Compound  Symmetry  System  Method  Median mean free path of heat-carrying phonons [nm]  Median group speed of heat-conducting phonon modes [km/s]  Median τ_ph (heat carriers) [ps]
Sr2CaIrO6  No. 14  at 300 K  r2SCAN  30  2.9  10